DFT results

With r2SCAN+rVV10, we obtain for H2 adsorbed on a full inhibitor layer of trimethoxy(phenyl)silane (bound by SiPh(OMe)3 + H* → SiC8H11O2* + CH4O; 2.1 per nm²) on OH-terminated amorphous SiO2 (4.1 OH nm⁻²) (1.45 nm² periodic slab model) (remark: one patch of a glass that a learned potential made; the slab has a lower form) a supercell dipole moment change due to adsorption, positive when the positive end points to the vacuum of -0.01 e Å, a ZPE correction to the adsorption energy of 0.04 eV and an adsorption entropy from harmonic vibrational frequencies at 250 °C and 1 bar of -57 J/(mol K).